## InAs (F-43m) with Si on 1.56% of the In sites (2.8×10²⁰ cm⁻³), periodic array of neutral dopants, at the undoped r2SCAN+rVV10 lattice, no spin-orbit coupling
LAK on r²SCAN geometries results
remark: not checked against measurements
cell volume times rms matrix element of the dopant potential between conduction states separated by 0.45 Å⁻¹ and lying 1.25 eV from the band edge: 210 eV Å³

## 4H-SiC (space group P6₃mc) in which Sn replaces 2.78% of the C atoms (1.3×10²¹ cm⁻³), charge-neutral periodic doping, hexagonal site bonded to 4 silicon atoms, cell fixed to the undoped r2SCAN lattice, dopant site symmetry 3m, no spin-orbit interaction
HSE06 on r²SCAN geometries results
remark: not checked against measurements; another form is close in energy, and other methods may prefer it
cell volume times rms matrix element of the dopant potential between conduction states separated by 0.79 Å⁻¹ and lying 0.40 eV from the band edge: 64 eV Å³

## R3m-structured InGaZnO<sub>4</sub> with 7.7×10²⁰ Sc atoms per cubic centimeter in place of 6.25% of its In atoms, Ga and Zn on separate crystal planes, periodically arranged neutral dopants, cell fixed to the undoped r2SCAN one, spin-orbit interaction omitted
TASK on r²SCAN geometries results
remark: not checked against measurements
cell volume times rms matrix element of the dopant potential between conduction states separated by 0.60 Å⁻¹ and lying 1.09 eV from the band edge: 63 eV Å³

## 4H-SiC (space group P6₃mc) in which N replaces 2.78% of the Si atoms (1.3×10²¹ cm⁻³), dopants: neutral and periodic, site: quasi-cubic, neighbors: 4 C, lattice: undoped r2SCAN, site symmetry: m, SOC: off
HSE06 on r²SCAN geometries results
remark: not checked against measurements; another form is close in energy, and other methods may prefer it
cell volume times rms matrix element of the dopant potential between conduction states separated by 0.79 Å⁻¹ and lying 0.40 eV from the band edge: 80 eV Å³

## GaN (P63mc) with Ge on 2.78% of the Ga sites (1.2×10²¹ cm⁻³), periodic array of neutral dopants, at the undoped r2SCAN lattice, no spin-orbit coupling
DFT-r2SCAN results
remark: not checked against measurements
cell volume times rms matrix element of the dopant potential between conduction states separated by 0.61 Å⁻¹ and lying 1.21 eV from the band edge: 70 eV Å³

## InGaZnO<sub>4</sub>:Mg (R3m, 25% substitution on the Zn site, [Mg] = 3.1×10²¹ cm⁻³), Ga and Zn on separate crystal planes, periodically arranged neutral dopants, cell fixed to the undoped r2SCAN one, spin-orbit interaction omitted
HSE06 on r²SCAN geometries results
remark: not checked against measurements
cell volume times rms matrix element of the dopant potential between conduction states separated by 1.12 Å⁻¹ and lying 2.69 eV from the band edge: 8 eV Å³

## Si (Fd-3m) doped with 1.56 at.% substitutional As (7.7×10²⁰ cm⁻³), non-SOC calculation, ordered array of neutral impurities, host at its undoped r2SCAN lattice constants
HSE06 on r²SCAN geometries results
remark: not checked against measurements
cell volume times rms matrix element of the dopant potential between conduction states separated by 0.58 Å⁻¹ and lying 0.04 eV from the band edge: 27 eV Å³

## heavily tellurium-doped 3C-SiC (F-43m, doping concentration 1.5×10²¹ cm⁻³, 3.12% C-site substitution), non-SOC calculation, ordered array of neutral impurities, host at its undoped r2SCAN lattice constants
TASK on r²SCAN geometries results
remark: not checked against measurements
cell volume times rms matrix element of the dopant potential between conduction states separated by 1.44 Å⁻¹ and lying 0.00 eV from the band edge: 210 eV Å³

## ZnO (P63mc) at a doping level of 1.2×10²¹ cm⁻³ (2.78% substitution of Zn by Si), non-SOC calculation, ordered array of neutral impurities, host at its undoped r2SCAN lattice constants
TASK on r²SCAN geometries results
remark: not checked against measurements
cell volume times rms matrix element of the dopant potential between conduction states separated by 0.60 Å⁻¹ and lying 1.05 eV from the band edge: 38 eV Å³

## R3m-structured InGaZnO<sub>4</sub> with 4.9×10²⁰ Al atoms per cubic centimeter in place of 4% of its Ga atoms, Ga and Zn on separate crystal planes, periodically arranged neutral dopants, cell fixed to the undoped r2SCAN one, spin-orbit interaction omitted
DFT-r2SCAN results
remark: not checked against measurements
cell volume times rms matrix element of the dopant potential between conduction states separated by 0.50 Å⁻¹ and lying 0.80 eV from the band edge: 34 eV Å³

## ZnO (P63mc) at a doping level of 1.2×10²¹ cm⁻³ (2.78% substitution of Zn by Y), non-SOC calculation, ordered array of neutral impurities, host at its undoped r2SCAN lattice constants
TASK on r²SCAN geometries results
remark: not checked against measurements
cell volume times rms matrix element of the dopant potential between conduction states separated by 0.60 Å⁻¹ and lying 1.05 eV from the band edge: 38 eV Å³

## Nb-doped β-Ga<sub>2</sub>O<sub>3</sub> (C2/m, 4.17% of Ga sites substituted, 1.6×10²¹ cm⁻³), r2SCAN cell dimensions of the dopant-free crystal, periodic neutral dopants on 6-coordinate sites with O ligands, local point group m, spin-orbit effects excluded
LAK on r²SCAN geometries results
remark: not checked against measurements; dopant states pin the Fermi level, so the carrier count is an estimate
cell volume times rms matrix element of the dopant potential between conduction states separated by 0.67 Å⁻¹ and lying 1.21 eV from the band edge: 37 eV Å³

## ZnO (P63mc) at a doping level of 2.6×10²¹ cm⁻³ (6.25% substitution of Zn by Al), non-SOC calculation, ordered array of neutral impurities, host at its undoped r2SCAN lattice constants
DFT-r2SCAN results
remark: not checked against measurements
cell volume times rms matrix element of the dopant potential between conduction states separated by 0.60 Å⁻¹ and lying 1.05 eV from the band edge: 14 eV Å³

## SiGe (F-43m) with Sn replacing 3.12% of the Si atoms (7.3×10²⁰ cm⁻³), ordered alloy, neutral dopants in a periodic supercell, undoped r2SCAN lattice parameters, without SOC
LAK on r²SCAN geometries results
remark: not checked against measurements
cell volume times rms matrix element of the dopant potential between conduction states separated by 0.57 Å⁻¹ and lying 0.04 eV from the band edge: 21 eV Å³

## P42/mnm SnO<sub>2</sub> containing 5.7×10²⁰ W atoms/cm³ in place of 2.08% of the Sn atoms, non-SOC calculation, ordered array of neutral impurities, host at its undoped r2SCAN lattice constants
TASK on r²SCAN geometries results
remark: not checked against measurements; dopant states pin the Fermi level, so the carrier count is an estimate
cell volume times rms matrix element of the dopant potential between conduction states separated by 0.57 Å⁻¹ and lying 1.07 eV from the band edge: 72 eV Å³

## ZnO (P63mc) with Nb on 6.25% of the Zn sites (2.6×10²¹ cm⁻³), periodic array of neutral dopants, at the undoped r2SCAN lattice, no spin-orbit coupling
HSE06 on r²SCAN geometries results
remark: not checked against measurements
cell volume times rms matrix element of the dopant potential between conduction states separated by 0.60 Å⁻¹ and lying 1.05 eV from the band edge: 9 eV Å³

## Ia-3 phase of In<sub>2</sub>O<sub>3</sub> with tin incorporated at 1.56% of its indium sites (4.8×10²⁰ dopants per cm³), neutral dopants periodically arranged on sites of symmetry -3 with 6-fold oxygen coordination, undoped lattice constants from r2SCAN, SOC omitted
TASK on r²SCAN geometries results
remark: not checked against measurements; another form is close in energy, and other methods may prefer it
cell volume times rms matrix element of the dopant potential between conduction states separated by 0.54 Å⁻¹ and lying 0.99 eV from the band edge: 67 eV Å³

## InGaZnO<sub>4</sub>:Hf (R3m, 11.1% substitution on the Zn site, [Hf] = 1.4×10²¹ cm⁻³), Ga and Zn on separate crystal planes, periodically arranged neutral dopants, cell fixed to the undoped r2SCAN one, spin-orbit interaction omitted
HSE06 on r²SCAN geometries results
remark: not checked against measurements
cell volume times rms matrix element of the dopant potential between conduction states separated by 0.73 Å⁻¹ and lying 1.51 eV from the band edge: 17 eV Å³

## GaAs (F-43m) with B on 6.25% of the Ga sites (1.4×10²¹ cm⁻³), periodic array of neutral dopants, at the undoped r2SCAN lattice, no spin-orbit coupling
LAK on r²SCAN geometries results
remark: not checked against measurements
cell volume times rms matrix element of the dopant potential between conduction states separated by 1.11 Å⁻¹ and lying 0.41 eV from the band edge: 33 eV Å³

## InAs (F-43m) with Ge on 6.25% of the In sites (1.1×10²¹ cm⁻³), periodic array of neutral dopants, at the undoped r2SCAN+rVV10 lattice, no spin-orbit coupling
DFT-r2SCAN results
remark: not checked against measurements; the doped cell's gap is inverted
cell volume times rms matrix element of the dopant potential between conduction states separated by 1.03 Å⁻¹ and lying 1.19 eV from the band edge: 120 eV Å³

## ZnO (P63mc) at a doping level of 1.2×10²¹ cm⁻³ (2.78% substitution of O by I), non-SOC calculation, ordered array of neutral impurities, host at its undoped r2SCAN lattice constants
DFT-r2SCAN results
remark: not checked against measurements
cell volume times rms matrix element of the dopant potential between conduction states separated by 0.60 Å⁻¹ and lying 1.05 eV from the band edge: 77 eV Å³

## ZnO (P63mc) at a doping level of 2.6×10²¹ cm⁻³ (6.25% substitution of Zn by Sr), non-SOC calculation, ordered array of neutral impurities, host at its undoped r2SCAN lattice constants
TASK on r²SCAN geometries results
remark: not checked against measurements
cell volume times rms matrix element of the dopant potential between conduction states separated by 0.60 Å⁻¹ and lying 1.05 eV from the band edge: 73 eV Å³

## InAs:B (F-43m, [B] = 1.1×10²¹ cm⁻³, 6.25% of the In sublattice), neutral dopants in a periodic supercell, lattice constants fixed at the undoped r2SCAN+rVV10 values, without SOC
TASK on r²SCAN geometries results
remark: not checked against measurements
cell volume times rms matrix element of the dopant potential between conduction states separated by 1.03 Å⁻¹ and lying 1.19 eV from the band edge: 44 eV Å³

## SnO2 (P42/mnm) with Hf on 2.08% of the Sn sites (5.7×10²⁰ cm⁻³), periodic array of neutral dopants, at the undoped r2SCAN lattice, no spin-orbit coupling
LAK on r²SCAN geometries results
remark: not checked against measurements
cell volume times rms matrix element of the dopant potential between conduction states separated by 0.57 Å⁻¹ and lying 1.07 eV from the band edge: 60 eV Å³